Calculated properties

Calculations on BaPtInSn2 (Imm2) (+1.6% biaxial strain in the (001) plane) with optB88-vdW yield a V/N of 28.1 Å³ per atom.
With DFT (LDA), we obtain for NaCl-type MgSe (-1.5% uniaxial strain along [111]) a V/N of 19.4 Å³ per atom.